First-principles data

| Compound | Symmetry | Functional | Result |
|---|---|---|---|
| PaRe2Ge | Fm-3m | PBEsol | shear modulus 29 GPa; Young's modulus 83 GPa |
| (110)-oriented AgTe$_{7}$ surface | C2 | r2SCAN+rVV10 | surface energy 0.27 J/m2 |
| GeSi$_{2}$O$_{6}$ | C2 | G0W0 with spin-orbit coupling | calculated band gap 8.60 eV |
| zircon-type VScO$_{4}$ | - | r2SCAN+rVV10 | net magnetic moment 0.00 μB/atom |
| ordered LaSe$_{0.75}$S$_{0.25}$ | Pm-3m | r2SCAN+rVV10 | redness a* less yellowness b* 2.0 |
| Al$_{3}$CoO$_{6}$ | R3 | G0W0 with the Bethe-Salpeter equation (from r2SCAN) | calculated optical gap by G0W0 and the Bethe-Salpeter equation 1.22 eV; energy of the lowest direct exciton by G0W0 and the Bethe-Salpeter equation 1.23 eV; binding energy of the lowest singlet exciton on G0W0's levels 2.86 eV |
| BeGaB3O7 | P63mc | r2SCAN | calculated band gap 5.24 eV |
| AlHgRbSe$_{3}$ | P2$_{1}$/c | r2SCAN | net magnetic moment 0.00 μB/atom |